DFT results

| Compound | Space group | Case | Functional | Remark | Result |
|---|---|---|---|---|---|
| (101) face of alpha-cristobalite SiO2 carrying 4.9 hydroxyls per square nanometre as single silanols | - | C atom (in C8H12HfNO2; bonded to 3 H and N; one of 2 alike) of the adsorbed product of the step O-Hf(C5H5)(NMe2)2* + HCOOH → O-Hf(C5H5)(NMe2)(O2CH)* + HNMe2 (earlier: HfCp(NMe2)3 binds at O-H and loses NMe2 as HNMe2), surface coverage 0.61 nm⁻² | r2SCAN ΔSCF on r2SCAN+rVV10 geometries | its lab check passed, but had no case like this; the product may have lower forms | BE(C 1s) relative to E_vac of the surface prior to adsorption (single-line experimental calibration) 290.89 eV |
| free-standing (111) slab of monoclinic (P21/c) HfO2 with 5 cation layers | - | 1 O replaced by 2 F apiece on each surface per 49 Å² cell | r2SCAN+rVV10 | not checked against measurements; the k-mesh can miss a band edge | E_vac − E_VBM averaged over both surfaces 7.91 eV; mean electron affinity of the two faces 3.32 eV; theoretical VBM–CBM gap (counting any surface states) 4.59 eV |
| amorphous InGaZnO4 of low density (5.53 g/cm³) | - | In atom (bonded to 5 O; to 6 O without the defect; 2.27 Å from the defect) at an O vacancy (charge 0; the missing O was bonded to 2 In, 1 Ga and 1 Zn; nearest metals Zn at 1.5 Å, Ga at 1.6 Å, In at 2.3 Å, In at 2.6 Å and Zn at 3.8 Å) | r2SCAN meta-GGA | such values missed their lab check, which had only other elements; a learned potential made the glass | C_Q (e²qQ/h) of ¹¹⁵In 132 MHz; electric field gradient asymmetry parameter 0.71 |
| free-standing ZrO2 slab (parent phase: tetragonal P42/nmc, orientation: (001), cation layers: 6) | - | top and bottom surfaces each with 2 NH3 added per 26 Å², Miller indices of the 3.6 × 3.6 × 5.2 Å cell | one-shot HSE06 on r2SCAN+rVV10 orbitals and geometries | not checked against measurements; it may have no barrier to the lower form; only metastable | E_surf (mean of both faces, relative to the crystal and free NH3 at 0 K) 0.47 J/m^2; ΔE vs. bulk m-phase (P21/c) and free NH3 at 0 K 223.2 meV per cation; ΔE per adsorbed NH3 with respect to the clean film (negative when adsorption is favored) -0.644 eV |
| Si3N4 | No. 176 | structure type β-Si3N4, tensile axis ∥ [0001], other σ_ij = 0 | r2SCAN meta-GGA | - | true tensile stress σ at ε = 26.9% 55.8 GPa |
| O-covered Ir(111) (0.25 ML, fcc sites, 2×2) | - | Ru atom (in C14H17Ru; bonded to 10 C) of the adsorbed product of the step Ru(EtCp)2 → C14H17Ru* + H* (Ru(EtCp)2 dissociates at a C-H bond of an ethyl's CH3), surface coverage 0.98 nm⁻² | RPBE ΔSCF on r2SCAN+rVV10 geometries | its lab check passed, but had no case like this; its calibration, in a metal, may not carry over; the product may have lower forms; less sure for a transition metal in a compound | Ru 3d5/2 BE (vs. E_F, one-point calibration to experiment) 279.86 eV |
| Cl-covered Si(001)-2×1 | - | reaction SiH4(g) + Cl* → H* + SiH3Cl(g) (exchange with a surface group; the two bonds swap partners) at a surface Ge atom next to Ge, 2.36 nm² cell | RPBE//r2SCAN+rVV10 | not checked against measurements; includes a rearrangement after desorption; other bonds change too | energy required to desorb the gaseous product -1.07 eV |
| P21/c HfO2 with 6.25% of the cations replaced by Al, charge-balanced by O vacancies at 1.56% site concentration | - | film constrained in plane to the (001) net of the polar phase, biaxially strained by 0%, own lowest-energy orientation, alloy modeled by one Hf30Al2O63 SQS | r2SCAN+rVV10 | - | crystal density 9.847 g/cm^3; effective phonon frequency of the polar modes 345 cm⁻¹ |
| initially bare Mo(110), after adsorbing 7.2 Cl per nm² | - | 0.84 nm² cell | r2SCAN+rVV10 | - | total number of ruptured back bonds in the cell 0.0 |
| Si | - | Mn on a lattice site, charge -1, spin 2, about Cs symmetry, nucleus: Mn with 4 Si at 2.43 to 2.47 Å, part of the defect and with the most spin | PBEsol on HSE06 geometries | may be spin-contaminated | Voronoi spin population of the atom 3.671 electrons |
| gas-phase dissociation i-C3F7I⁻ → CF3CICF3 + F⁻ | - | parent molecule: heptafluoro-2-iodopropane | ωB97M-V//ωB97X-D3(BJ) | not checked against measurements | E_diss at 0 K 2.90 eV |
| intergranular self-diffusion of titanium along the (10-11)[1-210] symmetrical tilt boundary in its hcp phase | - | - | DFT (PBEsol) | the same calculation in r2SCAN missed its lab check; not relaxed in its magnetic state | E_m^vac along [10-1-2] for Ti 1.20 eV |